Computed values

bixbyite In$_{2}$O$_{3}$ (Ia$\bar{3}$, cubic), Sn$_{\mathrm{In}}$–Mg$_{\mathrm{In}}$, charge +1, spin 1/2, on the In site with 6 O at a mean 2.18 Å and the In site with 6 O at a mean 2.19 Å, about C1 symmetry, nucleus: In with 5 O at 2.09 to 2.19 Å, 2.6 Å from the atom with the most spin | r2SCAN on HSE06 geometries | ¹¹⁵In nuclear quadrupole coupling constant -116 MHz | spin-up minus spin-down electron count in the atom's Voronoi cell -0.004 electrons